Simulation summary

transition-state theory on rev-vdW-DF2//r2SCAN+rVV10 predicts that the etch step (*O)2SiF2 + MeOH(g) → (*O)SiF2(OCH3) + *OH (MeOH breaking the Si-O back bond) on α-quartz SiO2(0001) with 9.7 geminal silanols per nm² (1.44 nm² cell) (remark: r2SCAN+rVV10 missed its lab check on barriers; a higher saddle may lie on the way) has a log10 of the rate of crossing the barrier in s⁻¹ (from the gas at 1 Torr, per free site, 250 °C) of -3.4, a log10 of the rate of crossing the barrier in s⁻¹ (from the gas at 1 Torr, per free site, 600 °C) of -1.6, a log10 of the rate constant of crossing the barrier in s⁻¹ (from the adsorbed state, 25 °C) of -7.7, a log10 of the rate constant of crossing the barrier in s⁻¹ (from the adsorbed state, 250 °C) of 0.5 and a log10 of the rate constant of crossing the barrier in s⁻¹ (from the adsorbed state, 600 °C) of 4.8. r2SCAN on HSE06 geometries gives Sn on Ga's site next to a vacancy of Zn in InGaZnO4 [P2/m] (Ga and Zn ordered in rows, charge 0, spin 1/2, about C1 symmetry, nucleus: In with 6 O at 2.13 to 2.22 Å, 2.22 Å from the atom with the most spin, the higher in isotropic coupling's size of 2 such) (remark: this charge is never the stable one; the isotropic part lacks core polarization) an isotropic ¹¹⁵In hyperfine coupling a of -186 MHz and an axial ¹¹⁵In hyperfine coupling b (A∥ = a + 2b) of 1.40 MHz.